Q: What does MN15-L give for tetragonal TiIr (under uniaxial strain of +1.6% in the [110] direction, other dimensions fixed)?
A: The calculated band gap is 0.00 eV.
When unstrained TiIr (phase not stated) is measured, the band gap is 0 eV (a metal, no gap).

Q: What does HSE06 give for MgLa3O (space group Pm-3m, cubic) (+2% uniaxial strain parallel to [001])?
A: The calculated band gap is 0.00 eV.

Task: estimate the vdW-DF3-opt1 result for CaLaGaPb (space group Amm2, orthorhombic).
Answer: calculated band gap 0.00 eV

Q: What does PBEsol give for plutonium monosulfide (PuS) (space group Pm-3m, cubic)?
A: The calculated band gap is 0.00 eV.
As measured, PuS (Fm-3m) has a band gap of 0.24 eV.

Task: estimate the LDA result for CaCuO2 (space group Cmmm, orthorhombic) (biaxially strained by +3% in the (010) plane).
Answer: calculated band gap 0.00 eV
As measured, unstrained CaCuO2 (P4/mmm) has a band gap of 1.5 eV.

Task: estimate the HSE06 result for Pb2SnZnTe4 (space group R-3m, rhombohedral).
Answer: calculated band gap 0.00 eV

Q: What does optB88-vdW give for Ta3ReS6Se2 (space group Imm2) (+1.5% biaxial strain in the (010) plane)?
A: The calculated band gap is 0.00 eV.

Task: estimate the LDA result for MgCd3Se2Te2 (space group Cmm2, orthorhombic).
Answer: calculated band gap 0.63 eV

Q: What does r2SCAN+D3(BJ) give for C6H8N10O10 (space group P-1, triclinic) (+1.6% (010) biaxial strain, out-of-plane dimension fixed)?
A: The calculated band gap is 2.64 eV.

Q: What does r2SCAN0 give for In2GaN3 (space group P3m1, trigonal)?
A: The calculated band gap is 1.99 eV.

Q: What does PBEsol give for Cu2CoSiSe4 (space group Pmn2_1, orthorhombic) (remark: not the ground state)?
A: The calculated band gap is 0.00 eV.

Q: What does evGW@r2SCAN give for lead iodide (PbI2) (space group Pnma, orthorhombic)?
A: The calculated band gap is 3.32 eV.
As measured, PbI2 (hexagonal, P-3m1) has a band gap of 2.3 eV (300 K, direct).

Q: What does OFR2 give for body-centered cubic tin?
A: The calculated band gap is 0.00 eV.
Experimentally, Sn (α) has a band gap of 0.0 eV (0 K, direct).

Q: What does BEEF-vdW give for W4IrPt3 (space group Fmm2) (+0.8% uniaxial strain along [010])?
A: The calculated band gap is 0.00 eV.

Task: estimate the r²SCAN result for yttrium sulfide (Y2S3) (space group Fddd, orthorhombic).
Answer: calculated band gap 2.19 eV
Experiment gives Y2S3 (monoclinic, P21/m) a band gap of 2.58 eV.

Q: What does r2SCAN+D3(BJ) give for gamma-selenium dioxide (-3% (001) biaxial strain, out-of-plane dimension fixed)?
A: The calculated band gap is 4.11 eV.

Q: What does r²SCAN give for Cu3Ag (space group Pmmn, orthorhombic) (using the Cu3In cell parameters)?
A: The calculated band gap is 0.00 eV.

Task: estimate the SG4 result for La2Al2Pb3Ge (space group P3m1, trigonal) (+0.8% uniaxial strain parallel to [11-20]).
Answer: calculated band gap 0.00 eV

Q: What does PBEsol give for Hf2MnSe3S3 (space group Cm, monoclinic) (using the Ti2MnSe3S3 cell parameters)?
A: The calculated band gap is 0.00 eV.

Q: What does LDA give for PtSeS (space group P2/m, monoclinic) (P2/m-type order, 67% pairs of dissimilar atoms)?
A: The calculated band gap is 0.41 eV.

Task: estimate the rev-vdW-DF2+SOC result for MnO4 (space group P2/m, monoclinic) (moments aligned ferromagnetically).
Answer: calculated band gap 0.00 eV

Q: What does HSE06 give for trinickel silicide (Ni3Si) (space group Pm-3m, cubic) (+2% (110) biaxial strain, out-of-plane dimension fixed)?
A: The calculated band gap is 0.00 eV.
Measurements on unstrained Ni3Si (Pm-3m) find a band gap of 0 eV (metallic, no gap).

Q: What does GW (G₀W₀@HSE06) give for Li2HgGeS2Se2 (space group Fmm2, orthorhombic) (biaxially strained by -1% in the (001) plane)?
A: The calculated band gap is 2.77 eV.

Task: estimate the HSE06 result for Nb3Ru5Ni4 (space group Pmmm) (-3% biaxial strain in the (100) plane).
Answer: calculated band gap 0.00 eV